First-principles data

[r²SCAN] Ir4CrV3 (P4/mmm): calculated energy band gap = 0.00 eV
[r²SCAN] Hf4CO (P21/c): shear modulus G = 108 GPa, Young's modulus of elasticity = 271 GPa